Computed values

PBEsol run on NaAu2 (Fd-3m), -1.5% biaxial strain in the (001) plane, other dimensions held (remark: without LO-TO splitting) finished: highest optical phonon frequency at Γ = 242 cm⁻¹
PBEsol run on GaIn2PSb2 (I-4m2), ε_[001] = +2%, uniaxial (remark: without LO-TO splitting) finished: highest optical phonon frequency at Γ = 284 cm⁻¹